DFT results

Crystal, Symmetry, Case, Functional, Result, measured
CaLa2Cu6, P6/mmm, (11-21) surface, DFT-r2SCAN, surface energy γ 0.93 J/m^2, -
Mo4N3, No. 44, (011) surface, r2SCAN+rVV10, surface energy γ 2.68 J/m^2, -
YNb3O6, P6322, -, DFT-r2SCAN, theoretical Eg 1.67 eV, -
Na2CdGeO4, Pc, interstitial H, the study of a defect in DD-RSH-CAM (with r2SCAN's lattice and size correction), "EC − ED of interstitial hydrogen (DD-RSH-CAM) 0.79 eV; defect acceptor ionization energy EA − EV from DD-RSH-CAM 5.37 eV; min(ET − EV, EC − ET) for the deepest defect level in DD-RSH-CAM 0.79 eV; DD-RSH-CAM defect formation energy of the +1 hydrogen interstitial at the valence band edge (relative to gaseous H2) -3.47 eV", -
PtZn2, Cmmm, -, r2SCAN+rVV10, formation energy from the elements -0.47 eV atom⁻¹, -
BaLa2GeSe2, No. 63, -, r2SCAN+rVV10, formation energy from the elements -1.83 eV atom⁻¹, -
alpha-gallium sesquioxide, No. 167, -, evGW0 from r2SCAN, minimum direct band gap (evGW0) 5.74 eV, smallest direct gap 5.32 eV (corundum)
L10 CuAu, No. 123, neutral vacancy on the Cu sublattice (V(Cu)), DFT-r2SCAN, change in total cell magnetization due to one vacancy 0.00 Bohr magnetons, -
LiSr3AlSb2Se2, No. 10, -, r2SCAN+rVV10, volume 28.9 Å³/atom, -
CuAl31As31I, R3m, compare: mixture, RPBE against the same mixture relaxed again, RPBE formation energy with respect to the mixture of competing phases 27 meV atom⁻¹, -
Re2PtN, No. 194, -, "a learned potential, on a structure that the potential relaxed and DFT didn't", "MLIP-relaxed volume (no DFT relaxation) 12.22 Å³/atom; formation energy from a machine-learning potential on its own relaxed structure without DFT relaxation 0.172 eV atom⁻¹; MLIP energy above competing phases (MLIP-relaxed structure, no DFT relaxation) 341 meV atom⁻¹", -
AuAl3, No. 63, non-spin-polarized, DFT-r2SCAN, formation energy from the elements -0.25 eV atom⁻¹, -